Computed values

## AlGa3P4 (P-43m, No. 215), W_i center, an ordered alloy
DD-RSH-CAM results
remark: a lower state may be missing; this method missed its lab check
q_min (lowest stable charge state): 0.00 e

## H_i near a-SiO2 on β-Ga2O3(010), 0.0 Å into the β-Ga2O3 from interface 2, bonded to 1 O at charge +1, bonded to 1 Ga at charge -1
HSE results
remark: one site in one model; one charge is only metastable; the H stays a proton, with its electrons on the stack's own atoms; this method missed its lab check; includes rebonding
mass-weighted displacement ΔQ between charge states 0 and -1: 5.6 amu^½ Å

## wurtzite Al0.67Sc0.33N(0001) sandwiched between short-circuited Ru(0001) electrodes, 8 cation planes thick, ordered alloy with zigzag chains of the rarer cation, hcp Ru strained to fit the film, abrupt single-domain model, with 1/3 N removed for each outermost cation at its top interface, polarized away from the top interface
LDA on r²SCAN+rVV10 geometries results
remark: not checked against measurements
normal component of the electric field within the film (negative if directed against the polarisation): 2.3 MV/cm

## clean β-Ga2O3(010) slab, surface Ga atom (bonded to 3 O, and to F of the adsorbate; 0.1 Å below the adsorbate-free surface's top heavy atom) beside reacted hexafluorobutadiene (split into F (on Ga) and C4F5 (on Ga and O)), coverage 0.73 per nm²
r²SCAN ΔSCF on r²SCAN+rVV10 geometries results
remark: its lab check passed, but had no case like this; the surface is metastable, as it has a lower form; other products may be lower
Ga 2p3/2 binding energy shift relative to the substrate peak: 0.06 eV
initial-state component of the Ga 2p3/2 binding energy shift with respect to the substrate line: -0.21 eV
final-state term of ΔEB(Ga 2p3/2) relative to the substrate peak: 0.27 eV